(0001)-oriented trigonal Rh<sub>2</sub>Pt surface [P-3m1], t<sub>film</sub> = 6.6 Å / DFT (PBEsol) / surface energy 2.67 J/m2
Sc2S2BrI [Pmm2], sheet, 1 layer / r²SCAN+rVV10 (remark: doubtful) / valence band maximum below the vacuum level 6.50 eV
monoclinic ZrO2 [P21/c], (001) surface, 7.8 Å film / DFT (PBEsol) / surface energy 1.45 J/m2 [lab value: ZrO2 (monoclinic, P21/c): mean surface energy 1.9 J/m² (surface enthalpy, derived from calorimetric data)]
La2NBi [P4/nmm], (100) surface, 4.8 Å film / DFT (r2SCAN) / electron affinity χ 2.28 eV
(100)-oriented monoclinic Zn<sub>2</sub>VO<sub>4</sub> surface [C2/m], t<sub>film</sub> = 15.2 Å / DFT (r2SCAN) / electron affinity χ 4.30 eV
ordered RbTe<sub>0.5</sub>Se<sub>0.5</sub>S<sub>2</sub> [P1] / optB88-vdW / average volume per atom 31.4 Å3/atom
tetragonal ZrTi<sub>5</sub>Fe<sub>4</sub>Cu<sub>2</sub> [I4/mmm] / DFT-LDA / density of electronic states g(E) within roughly 0.4 eV on either side of the Fermi level 0.840 states/eV per atom / ΔE<sub>mix</sub> vs. P4/mmm Zr<sub>3</sub>Fe<sub>2</sub>Cu and P4/mmm Ti<sub>3</sub>Fe<sub>2</sub>Cu 35.85 meV per atom
HfTiSi, (101)-cut slab, ~10 Å thick, indexed on the ordered crystal's axes, outermost Ti replaced by Zr / hybrid DFT (HSE06) / density of electronic states g(E) within roughly 0.2 eV on either side of the Fermi level 0.650 states/eV per atom
(110)-oriented cubic CeAgCd<sub>2</sub> surface [Fm-3m], t<sub>film</sub> = 5.0 Å / MVS / net magnetic moment μ 0.27 μB/atom
Nb2In [I4/mmm], neutral Nb vacancy, 27-atom cell, Nb-rich / PET-OMAD-S (machine-learned potential) / formation energy 1.75 eV
(010)-oriented monoclinic Tl<sub>2</sub>HfSe<sub>3</sub> surface [P2<sub>1</sub>/m], t<sub>film</sub> = 4.0 Å / DFT (r2SCAN) / surface energy 0.26 J/m2
orthorhombic MgNi<sub>3</sub>PdAg<sub>4</sub> [Imm2] / SevenNet-l3i5 (machine-learned potential) / shear sound speed (polycrystalline) 1.978 km/s / Debye characteristic temperature from elastic data 266.6 K
Cd2SnS2Se [P3m1], Cl substituting for Se, 1 in 4 / DFT-LDA (remark: doubtful: it includes the strain energy of another functional's geometry) / substitutional energy -0.58 eV
tetragonal Cs<sub>2</sub>PtF<sub>4</sub>Br<sub>2</sub> [I4/mmm] / DFT (r2SCAN) / formation enthalpy -2.02 eV per atom
(110)-oriented cubic cadmium polonide surface [F-43m], t<sub>film</sub> = 7.1 Å / hybrid DFT (HSE06) (remark: doubtful: it includes the strain energy of another functional's geometry) / surface energy 0.19 J/m2
half-Heusler TiNiGe [F-43m] / HISS / B<sub>0</sub> 175 GPa